Simulation summary

DFT-r2SCAN run on a-InGaZnO4 (cooling rate 3 K/ps), Ga atom (bonded to 4 O; 2.73 Å from the defect) at interstitial H (charge +1; as a hydroxyl; nearest metals In at 2.5 Å, In at 2.7 Å, In at 2.7 Å, Zn at 2.7 Å and Ga at 2.7 Å) (remark: not checked against measurements; a learned potential made the glass; without the cell's charged background, about 0.2 eV higher per unit of positive charge; with the core hole its sign may differ) finished: initial-state ΔBE(Ga 1s) vs. the Ga mean in the defect-free film = 0.17 eV, change in the atom's initial-state Ga 1s binding energy on introducing the defect = 0.18 eV